Within one-shot HSE06 on r2SCAN+rVV10 orbitals and geometries, a free-standing (101) slab of polar orthorhombic (Pca21) ZrO2 with 8 cation layers (after in-plane cell relaxation, using pre-relaxation areas, no surface passivation, c as polar axis, P+ and P− faces as cut) (remark: not checked against measurements; the film left that phase as it relaxed, and what it became depends on the search; the k-mesh can miss a band edge) is found to have an ionization energy (IE) of the surface toward which the polarization points of 6.30 eV, an IE of the P⁻ face of 7.36 eV, an EA (positive polar face) of 1.97 eV, an electron affinity (EA) on the face with negative polarisation charge of 3.03 eV and a theoretical band gap Eg (counting any surface states) of 4.33 eV.
Within one-shot HSE06 on r2SCAN+rVV10 orbitals and geometries, a free-standing (111) slab of polar orthorhombic (Pca21) HfO2 with 4 cation layers (polarization along c, 1 OH⁻ adsorbed on the positive surface and 1 H⁺ on the negative surface per 45 Å² cell) (remark: this method missed its lab check; sensitive to the arrangement of H; the k-mesh can miss a band edge) is found to have an ionisation energy from the bulk band edge (polarisation's positive face) of 7.77 eV and an ionization energy from the bulk VBM at the negative polar surface of 7.35 eV.